crystal & case & theory & remark & solute-to-nearest-Mo distance for the Pt solute [Å] & solute-to-nearest-O distance for the Pt solute [Å] & solute-to-nearest-Si distance for the Pt solute [Å] & QTAIM charge of the Pt solute [e] & V_Voronoi of the Pt solute [Å^3] \\
\hline
platinum at the coincidence-lattice interface of molybdenum (110) with the oxygen-terminated (0001) face of α-quartz SiO2 & optimal segregation site, A = 1.19 nm² per solute, coincidence lattice of 17:6 surface meshes, azimuthal rotation 4.7°, SiO2 strained by -0.9% and -4.3% & r2SCAN & an idealized interface, with no sites tried inside the SiO2; the partner has distorted & 2.59 & 3.21 & 3.56 & -1.00 & 17.1 \\